Simulation summary

AgCuZnPbSe4 (space group I-4, No. 82); LDA; elastic stiffness c33 78.66 GPa; elastic stiffness c44 27.33 GPa; Hill-averaged Poisson ratio 0.364; longitudinal sound speed in the polycrystalline material 3.701 km s⁻¹; shear sound speed (polycrystalline) 1.713 km s⁻¹; θD from the mean sound velocity 199.0 K
Ba2Zn3Ag (space group R-3m, No. 166); GGA-PBEsol; elastic stiffness c33 53.99 GPa; elastic stiffness c44 18.19 GPa; Drude plasma energy ħω_p averaged over directions 4.339 eV; intraband plasma frequency ωp (E ∥ ab) 4.423 eV; intraband plasma energy for polarisation parallel to the c axis 4.164 eV; directionally averaged resistivity–mean free path product 11.24 10⁻¹⁶ Ω m²
CsLiGeF6 (space group P312, No. 149); GGA-PBEsol; elastic stiffness c33 49.50 GPa; elastic stiffness c44 12.30 GPa; Hill-averaged Poisson ratio 0.302; longitudinal sound speed in the polycrystalline material 3.439 km s⁻¹; shear sound speed (polycrystalline) 1.830 km s⁻¹; θD from the mean sound velocity 237.7 K
CaGa2As2 (space group R-3m, No. 166); r²SCAN; elastic stiffness c33 114.6 GPa; elastic stiffness c44 41.24 GPa; Hill-averaged Poisson ratio 0.221; longitudinal sound speed in the polycrystalline material 5.015 km s⁻¹; shear sound speed (polycrystalline) 3.002 km s⁻¹; θD from the mean sound velocity 347.9 K
WSnS2Se2 (space group P-3m1); vdW-DF2; elastic stiffness c33 35.36 GPa; elastic stiffness c44 10.20 GPa; Hill-averaged Poisson ratio 0.267
Hf2PdCu2 (space group I4/mmm, No. 139); GGA-PBEsol; elastic stiffness c33 182.1 GPa; elastic stiffness c44 52.31 GPa; Hill-averaged Poisson ratio 0.420
Cs3H2F (space group P-3m1, No. 164); vdW-DF-cx; elastic stiffness c33 22.79 GPa; elastic stiffness c44 12.00 GPa; Hill-averaged Poisson ratio 0.225; longitudinal sound speed in the polycrystalline material 2.573 km s⁻¹; shear sound speed (polycrystalline) 1.533 km s⁻¹; θD from the mean sound velocity 163.8 K
CaWO4 (space group I41/a); GGA-PBEsol; elastic stiffness c33 128.6 GPa; elastic stiffness c44 27.99 GPa; Hill-averaged Poisson ratio 0.342; longitudinal sound speed in the polycrystalline material 4.396 km s⁻¹; shear sound speed (polycrystalline) 2.152 km s⁻¹; θD from the mean sound velocity 307.3 K; vs measured: C33 128 GPa (single crystal, 293 K), C44 33.7 GPa (scheelite, single crystal, 298 K), Poisson's ratio 0.31 (tetragonal, 293 K, Hill average of measured adiabatic single-crystal elastic constants), longitudinal speed of sound 4.697 km/s (tetragonal, 293 K, Hill average of single-crystal elastic constants), transverse speed of sound 2.472 km/s (tetragonal, 293 K, Hill average of single-crystal elastic constants), Debye temperature 349.1 K (tetragonal, 293 K, from elastic constants, Hill average of single-crystal elastic constants)
Nb3TiRh2 (space group P4mm, No. 99); GGA-PBEsol; elastic stiffness c33 272.4 GPa; elastic stiffness c44 60.94 GPa; Hill-averaged Poisson ratio 0.411; longitudinal sound speed in the polycrystalline material 5.304 km s⁻¹; shear sound speed (polycrystalline) 2.062 km s⁻¹; θD from the mean sound velocity 276.2 K
BiSb3Te4I4 (space group P3m1, No. 156); rVV10; elastic stiffness c33 33.44 GPa; elastic stiffness c44 13.25 GPa; highest zone-center phonon frequency of the computed cell 162.3 1/cm; mixing energy relative to BiTeI and SbTeI in the P3m1 structure -0.297 meV/atom; Hill-averaged Poisson ratio 0.276
Cs3LiMoWO8 (space group P3m1, No. 156); GGA-PBEsol; elastic stiffness c33 34.16 GPa; elastic stiffness c44 3.52 GPa; Hill-averaged Poisson ratio 0.335; longitudinal sound speed in the polycrystalline material 2.518 km s⁻¹; shear sound speed (polycrystalline) 1.254 km s⁻¹; θD from the mean sound velocity 153.9 K
RbKLi2Te2 (space group P4mm, No. 99); GGA-PBEsol; elastic stiffness c33 29.68 GPa; elastic stiffness c44 9.34 GPa; Hill-averaged Poisson ratio 0.258; longitudinal sound speed in the polycrystalline material 3.156 km s⁻¹; shear sound speed (polycrystalline) 1.801 km s⁻¹; θD from the mean sound velocity 191.4 K